First-principles data

Mg at the (310)[001] Σ5 STGB of bcc Mo, sitting substitutionally on Mo positions, solute excess counted as 6.37 solute atoms per nm² by r²SCAN (remark: the solute changed the boundary's structure) -> d_min(Mg-Mo) 2.82 Å, d_min(Mg-Mg) 3.15 Å, QTAIM (Bader) atomic charge of the Mg solute 1.53 e, Δδn (normal expansion, relative to clean GB) 0.13 Å